Computed values

According to SCAN, RuIr in P-6m2 has a V/N of 13.6 Å³/atom.
According to PET-OMAD-S (machine-learned potential), TaTiCN in P3m1 has a V/N of 10.5 Å³/atom.